Calculated properties

Task: estimate the r2SCAN meta-GGA result for PbGeO3 [R-3].
Answer: ε∞ (r2SCAN) 3.74

Q: What does r2SCAN meta-GGA give for GeSi2O6 [C2/c]?
A: The magnetic moment per atom is 0.00 μ_B/atom.

Q: What does r2SCAN meta-GGA give for La3Ni2Ga3 [Cmcm]?
A: The hyperbolic bandwidth is 0.00 eV, the chroma is 2, the CIE 1976 lightness (L*) is 80, the color coordinate a* is -1, the color coordinate b* is 2 and the minimum plasma energy over polarizations is 2.47 eV.

Task: estimate the r2SCAN meta-GGA result for Zn2SiO4 [I-42d].
Answer: ρ 4.66 g/cc, formation energy with respect to competing phases 15 meV per atom and E_coh 4.93 eV per atom
In the lab, Zn2SiO4 (willemite, R-3) shows a density of 4 g/cm³ (specific gravity of mineral).

Q: What does r2SCAN meta-GGA give for the (105) face of LiSc3O4 [I4/mmm]?
A: The surface energy σ is 1.47 J/m².

Q: What does r2SCAN's bands fitted to HSE06's (with spin-orbit coupling) give for Ga2GeTe [I-42d] (temperature: 900, bands: hse06, doping: 19)?
A: The bandgap of the input band structure (HSE06 with spin-orbit coupling, negative if the bands overlap) is 0.90 eV.

Q: What does r2SCAN+rVV10 give for the (110) surface of AgCdSb [F-43m]?
A: The surface energy σ is 0.70 J/m².

Q: What does r2SCAN meta-GGA give for CuBeGaSe3 [Cm]?
A: The magnetic moment per atom is 0.00 μ_B/atom.